Si diffusion along the Σ13 (510)[001] symmetric tilt grain boundary in bcc Mo by r²SCAN (remark: this method missed its lab check; may depend on the cell's width) -> silicon interstitial or interstitialcy migration barrier in the [1-50] direction 4.40 eV